| crystal | symmetry | functional | remark | electron effective mass [electron masses] |
|---|---|---|---|---|
| Ag2BeO4Ti | I-42m, no. 121 | MGGAC | - | 0.51 |
| Al3Ga2InS3Se3 | P31m, no. 157 | TASK | - | 0.61 |
| Ca2Se3Sr | P-3m1, no. 164 | mBJ | - | 0.46 |
| AgGaS4Sn | I-4, no. 82 | mBEEF | - | 0.28 |
| Be3SO2 | Cmc21 | vdW-DF3-opt2 | - | 0.75 |
| Cu2HgS2Se2Sn | Fmm2, no. 42 | HSE06 hybrid DFT | - | 0.09 |
| F4LuS4Sc3 | I4mm, no. 107 | GGA-PBEsol | - | 0.45 |
| Se2SnZn | P63mc, no. 186 | sX-LDA | - | 0.37 |
| Cd4Hg2S3Se3 | P3m1, no. 156 | r2SCAN+D4 | - | 0.06 |
| BeMgTe3Zn | P3m1, no. 156 | HSE06 hybrid DFT | - | 0.16 |
| LiSScSe | Cc, no. 9 | TASK | - | 1.22 |
| KNO2 | C2 | DFT-LDA | doubtful | 2.74 |
| K2Sb2Th | P-3m1, no. 164 | GGA-PBEsol | - | 0.56 |
| calcium disulphide | I4/mcm, no. 140 | r2SCAN meta-GGA | - | 0.58 |
| TlVF6 | R-3m | GGA-PBEsol | - | 2.73 |
| K2O3Se | P-3m1, no. 164 | GGA-PBEsol | - | 1.33 |
| Ag2GaInSe4 | I-42m, no. 121 | r2SCAN+D3(BJ)-ATM | - | 0.06 |
| Br2Ca3IP | P4/mmm, no. 123 | DFT-LDA | - | 0.35 |
| CdGa2Se3Te | P1, no. 1 | BEEF-vdW | - | 0.13 |
| BaAgPO4 | I-4 | AM05 | - | 0.58 |
| As4BeSn2Zn | I-4, no. 82 | BEEF-vdW | doubtful: the gap is so narrow that the bands may be inverted | 0.02 |
| Al4As3Ga2P3 | P3m1, no. 156 | HLE17 | - | 0.17 |
| Ca2Se2SrTe | Cm, no. 8 | optB88-vdW | doubtful | 0.38 |
| Ca2MgBiAs | Cmc21 | GGA-PBEsol | - | 0.31 |